low-density a-InGaZnO<sub>4</sub> (ρ = 5.53 g/cm³), O atom (bonded to 1 Ga and 2 Zn; 3.51 Å from the defect) at an O vacancy (charge +2; the missing O was bonded to 2 In and 1 Zn; nearest metals Zn at 2.8 Å, In at 2.9 Å, Zn at 3.2 Å, In at 3.3 Å and Ga at 3.6 Å)
functional: r²SCAN
remark: not checked against measurements; a learned potential made the glass; without the cell's charged background, about 0.2 eV higher per unit of positive charge; with the core hole its sign may differ
initial-state contribution to the O 1s binding energy shift from the average over O atoms in the defect-free film: -0.56 eV
change in the atom's initial-state O 1s binding energy on introducing the defect: 0.04 eV